{"formula": "gaseous Sn(OtBu)2⁺", "case": "doublet, cation of: bis(tert-butoxo)tin", "xc": "ωB97X-D3(BJ)", "smallest tin–oxygen internuclear separation (central atom to ligand) [angstrom]": 1.927, "center-to-ligand d_max(Sn–O) [angstrom]": 2.234, "O–Sn–O angle [degrees]": 85}
{"formula": "gaseous Sn(O2CH)⁻", "case": "triplet, rearranged, anion of: (formato)tin", "xc": "ωB97X-D3(BJ)", "shortest d(Sn–O) [angstrom]": 2.191}
{"formula": "gaseous Sn(OiPr)2", "xc": "PBE0-D3(BJ)", "shortest Sn-O bond length (center to ligand) [angstrom]": 1.965, "longest Sn–O distance from central atom to ligand [angstrom]": 1.986, "q_IAO of the central Sn [e]": 0.94, "central-atom Sn charge from Bader charge analysis [e]": 1.30}
{"formula": "gaseous Sn(acac)2", "case": "acac: acetylacetonato", "xc": "PBE0-D3(BJ)", "shortest Sn-O bond length (center to ligand) [angstrom]": 2.145, "longest Sn–O distance from central atom to ligand [angstrom]": 2.272, "q_IAO of the central Sn [e]": 0.99, "central-atom Sn charge from Bader charge analysis [e]": 1.46}